VMo2GeSi5(010) surface (space group Cm), 9.0 Å film | r2SCAN | magnetic moment: 0.1 μB/atom
CoCu2(110) surface (space group C2/m), 7.1 Å film | PBEsol | surface energy: 2.3 J/m2
NaMgVO4 (space group Cmcm), neutral vanadium vacancy, 28-atom cell | PBEsol (remark: doubtful: the cell, or its vacuum, may be too small for this result) | mean outward shift of the defect site's first shell of neighbours: 0.057 Å | largest shift of a host atom: 0.663 Å
Ge2CO2 (space group I-4m2), atomically thin sheet, 2 layers | HSE06@PBE | calculated smallest direct gap: 2.905 eV
fluorite-type LuH2 | r2SCAN | density of states within about 0.4 eV of the Fermi level: 0.181 states/eV per atom
Au2O3(010) surface (space group Fdd2), 12.8 Å film | PBEsol | electron affinity: 6.3 eV
K2PtH4(100) surface (space group I4/mmm), 8.5 Å film | PBEsol | distance between the film's outermost nuclei: 7.881 Å | shortest distance between two atoms: 1.637 Å
α-Ga2O3(0001) surface, 9.0 Å film | HSE06@PBE | ionization potential: 8.2 eV
La5YO9 (space group P3m1), zirconium incorporated on the lanthanum sublattice (site 1 of 5), 6.67% Zr | HSE06 | calculated widest gap near the Fermi level: 4.943 eV | calculated gap between filled and empty levels: 0.000 eV | net spin moment of the cell: 1 μB | largest spin moment on one atom: 0.077 μB
TiNiSi2 (space group P4/mmm), cobalt incorporated on the nickel sublattice, 1 in 8 | PBEsol | density of states within about 0.4 eV of the Fermi level: 0.544 states/eV per atom
Ti3VSi2C2 (space group P3m1), neutral carbon vacancy (next to 6 Ti), 32-atom cell | PBEsol | density of states within about 0.4 eV of the Fermi level: 0.534 states/eV per atom
chalcopyrite CuInSe2 (space group I-42d), Ge substituting for In, 1 in 8 | PBE+D3(BJ) | calculated gap between filled and empty levels: 0.000 eV